* V6FeNi (Pm-3): revPBE DOS within ~0.4 eV of E_F 1.039 states/eV per atom
* NbRu2Al (Fm-3m): SCAN DOS within ~0.4 eV of E_F 0.059 states/eV per atom
* SnGe (R3m): r2SCAN DOS within ~0.4 eV of E_F 0.132 states/eV per atom
* trigonal NbMoCN (P3m1), substitutional W impurity at the Nb site, 1 in 9: WC DOS within ~0.4 eV of E_F 0.307 states/eV per atom
* trigonal gallium telluride (GaTe) (P-3m1), substitutional Cd impurity at the Ga site, 1 in 18: PBE+D3(BJ) DOS within ~0.4 eV of E_F 0.305 states/eV per atom
* Mg4P2Se (P4/mmm), Sb substituting for Se, 1 in 4: r2SCAN DOS within ~0.4 eV of E_F 0.447 states/eV per atom
* orthorhombic Ti2Nb2Co3Ru (Fmmm): PBE DOS within ~0.4 eV of E_F 0.886 states/eV per atom, spin polarization ratio near the Fermi energy 25.50 %, maximum atom-resolved spin moment 1.239 Bohr magnetons
* trigonal SnSi2Ge3 (P3m1), neutral Ge antisite on the Sn site, 24-atom cell: optB88-vdW DOS within ~0.4 eV of E_F 0.074 states/eV per atom
* monoclinic NiAu3 (C2/m): LDA (remark: doubtful: the average over energy may be far from the value at the Fermi level itself, and can even change the other way) DOS within ~0.4 eV of E_F 0.689 states/eV per atom
* rock-salt ZrN (Fm-3m), Ti substituting for Zr, 1 in 16: PBEsol DOS within ~0.4 eV of E_F 0.320 states/eV per atom
* fluorite-type CoSi2 (Fm-3m), Ni substituting for Co, 1 in 8: PBE DOS within ~0.4 eV of E_F 0.298 states/eV per atom
* skutterudite LaRu4P12, substitutional Ir impurity at the Ru site, 1 in 8: PBEsol DOS within ~0.4 eV of E_F 0.181 states/eV per atom
* rhombohedral Li2RhPtGa4 (R-3m), neutral Li vacancy, 32-atom cell: r²SCAN+rVV10 DOS within ~0.4 eV of E_F 0.328 states/eV per atom
* tetragonal InGaBi2 (P-4m2): LDA DOS within ~0.4 eV of E_F 0.345 states/eV per atom
* rhombohedral ZrTa4C5 (R-3m): r²SCAN+SOC DOS within ~0.4 eV of E_F 0.283 states/eV per atom
* trigonal V2S3Se (P3m1): r²SCAN+rVV10 DOS within ~0.4 eV of E_F 0.232 states/eV per atom, spin polarization ratio near the Fermi energy -21.56 %, maximum atom-resolved spin moment 0.984 Bohr magnetons
* double perovskite Cs2KAgF6: r2SCAN (remark: doubtful: the average over energy may be far from the value at the Fermi level itself, and can even change the other way) DOS within ~0.4 eV of E_F 0.553 states/eV per atom
* orthorhombic CuAl5 (Cmmm), substitutional Li impurity at the Cu site, 1 in 6: PBEsol DOS within ~0.4 eV of E_F 0.354 states/eV per atom
* tetragonal Si3C (P-4m2): PBEsol DOS within ~0.4 eV of E_F 0.155 states/eV per atom
* trigonal Ti4BNS2 (P-3m1): PBEsol DOS within ~0.4 eV of E_F 0.298 states/eV per atom
* TiNbSi4 (F222): PBEsol DOS within ~0.4 eV of E_F 0.276 states/eV per atom
* orthorhombic AuAg7 (Pmm2), neutral Au vacancy, 32-atom cell: PBE DOS within ~0.4 eV of E_F 0.264 states/eV per atom
* NbSnPtS6, sheet: LDA DOS within ~0.4 eV of E_F 0.334 states/eV per atom
* rhombohedral LiAgBi2O6 (R3): r²SCAN+D4 DOS within ~0.4 eV of E_F 0.410 states/eV per atom
* triclinic Sn2S2SeTe (P1), neutral Te vacancy (site 1 of 2), 24-atom cell: r²SCAN+D3(BJ) DOS within ~0.4 eV of E_F 0.171 states/eV per atom
* ζ′-Au5Sn, substitutional Pd impurity at the Au site (next to 10 Au and 2 Sn), 5% Pd: PBEsol DOS within ~0.4 eV of E_F 0.297 states/eV per atom
* tetragonal NaAlSi (P4/nmm): PBEsol DOS within ~0.4 eV of E_F 0.155 states/eV per atom
* trigonal Si2CGe (P3m1), neutral Ge vacancy (site 1 of 3), 36-atom cell: GFN1-xTB (tight binding) DOS within ~0.4 eV of E_F 0.146 states/eV per atom
* trigonal NbWS3Se (P3m1): vdW-DF DOS within ~0.4 eV of E_F 0.381 states/eV per atom
* rhombohedral Si5Ge3Sn2 (R3m), substitutional Mn impurity at the Si site (site 2 of 5), 20% Mn: PBE DOS within ~0.4 eV of E_F 0.351 states/eV per atom
* monoclinic Zr3Ta4C7 (C2/m), substitutional P impurity at the C site (next to 6 Ta), 7.14% P: r2SCAN DOS within ~0.4 eV of E_F 0.279 states/eV per atom
* Sn5Ge3Si2 (Cm): PBEsol DOS within ~0.4 eV of E_F 0.136 states/eV per atom